Simulation summary

r2SCAN linear response predicts that Fe6CoGe (space group R-3m) (transition: Curie) has a mean-field Curie temperature from linear-response theory of 2435 K, a Weiss constant θ from linear-response J_ij of 2241 K, a magnon bandwidth from linear-response theory of 1210 meV and a spin-wave stiffness D from linear response of 394 meV Å².
r2SCAN linear response gives CoNi6Al (space group P4/mmm) (transition: Curie) a mean-field Curie temperature from linear-response theory of 1066 K, a Weiss constant θ from linear-response J_ij of 1066 K and a magnon bandwidth from linear-response theory of 129 meV.
r2SCAN linear response gives Fe4AlGe (space group C2/m) (transition: Curie) a mean-field Curie temperature from linear-response theory of 2037 K, a Weiss constant θ from linear-response J_ij of 2036 K and a magnon bandwidth from linear-response theory of 893 meV.